Computed values

Task: estimate the r2SCAN+rVV10 result for amorphous B–N–H (46 at.% B, 16 at.% N and 38 at.% H, ρ = 1.966 g/cm³) (remark: a learned potential made the glass).
Answer: Cahill-Pohl minimum thermal conductivity at room temperature 2.0 W/m·K, high-temperature amorphous limit of thermal conductivity (Cahill–Pohl) 3.5 W/m·K, longitudinal sound velocity vl 10.2 km s⁻¹ and transverse sound velocity 5.79 km s⁻¹

Q: What does r2SCAN+rVV10 give for amorphous Si0.83N0.17 (ρ = 2.543 g/cm³) (remark: a learned potential made the glass)?
A: The Cahill-Pohl minimum thermal conductivity at room temperature is 1.2 W/m·K, the high-temperature amorphous limit of thermal conductivity (Cahill–Pohl) is 1.5 W/m·K, the longitudinal sound velocity vl is 8.09 km s⁻¹ and the transverse sound velocity is 4.52 km s⁻¹.

Q: What does r2SCAN+rVV10 give for amorphous Nb0.36W0.36Ta0.28O2.68 (remark: a learned potential made the glass; the cells have voids)?
A: The harmonic heat capacity at 500 K is 0.415 kJ/(kg K) and the harmonic heat capacity at 600 K is 0.431 kJ/(kg K).

Task: estimate the r2SCAN result for amorphous Si60Ta26Y14 oxynitride with 12% N (remark: a learned potential made the glass).
Answer: ΔEf -2.758 eV/atom